| crystal | symmetry | system | theory | percentage ratio of third-order to harmonic forces under classical thermal sampling | percent of heat-carrying phonon scattering due to four-phonon processes | off-diagonal contribution to lattice thermal conductivity in percent |
|---|---|---|---|---|---|---|
| SrCuTe2O6 | C2/c | absolute temperature 300 K | r2SCAN meta-GGA | 17 | 9 | 12 |
| In2MnSe2S2 | C2 | absolute temperature 300 K | r2SCAN+rVV10 | 21 | 12 | 1 |